First-principles data

## Mg$_{5}$ZnGa$_{2}$ (P6$_{3}$/mmc, no. 194), point defect Ca$_\text{Mg}$ (4-fold site), 1 out of 30
r2SCAN+SOC results
density of states within about 0.4 eV of the Fermi level: 0.256 states/eV per atom

## ScTi$_{3}$Fe$_{8}$ (R3m, no. 160), point defect Cu$_\text{Fe}$ (site 1 of 4), 1 out of 24
r2SCAN meta-GGA results
remark: doubtful
substitution energy: 0.70 eV

## (11$\bar{2}$0) CsTlTe surface (P3m1, no. 156), 7.5-Å-thick slab
r2SCAN meta-GGA results
surface energy: 0.17 J/m2

## Sc3AlN4 (P2/m), Ge substituting for Al, 1 in 4
HSE06 hybrid DFT results
calculated widest gap near the Fermi level: 1.301 eV
calculated gap between filled and empty levels: 0.000 eV